Computed values

γ-TiCu (P4/nmm), (101) surface, 11.1 Å film by EAM (force field) -> surface energy 1.65 J/m²
Hf2SSeTe2 (P3m1), P substitutional on S, site fraction 1/4 by PBE+D3(BJ) -> substitution energy 1.75 eV
Pd4Co2Si3 (Amm2) by DFT (r2SCAN) -> density of states within about 0.2 eV of the Fermi level 0.405 states/eV per atom, spin polarisation near the Fermi level -41.49 %, largest spin moment on one atom 1.025 μB
epsilon-Cu3Sn (Pmmn), (100) surface, 4.3 Å film by DFT (PBE) -> density of states within about 0.2 eV of the Fermi level 0.510 states/eV per atom
Ag5InSn2 (Pmm2), Ga substituting for Sn (site 2 of 2), 12.5% Ga by DFT (r2SCAN) -> density of states within about 0.4 eV of the Fermi level 0.279 states/eV per atom
TaNSe (P4/nmm) by PET-OMat-S (machine-learned potential) -> elastic constant C44 62.74 GPa, Poisson's ratio (Hill average) 0.317, longitudinal speed of sound in a polycrystal 4.931 km/s, transverse speed of sound in a polycrystal 2.551 km/s, elastic Debye temperature 351.4 K
YScGeSiO7 (P1) by DFT (PBE) -> density 4.030 g/cm³, mean distance to the nearest neighbour 1.781 Å, lattice constant a 4.840 Å, lattice constant b 5.555 Å, lattice constant c 5.616 Å, mean distance from Y to its 6 nearest neighbours 2.300 Å
Li4SiO4 (P-1), F substitutional on O (site 2 of 4), site fraction 1/16 by DFT (PBE) -> lattice constant a 5.081 Å, lattice constant b 5.092 Å, lattice constant c 7.688 Å, mean distance from the doped site to its nearest neighbour 1.786 Å, change in volume per atom 2.848 %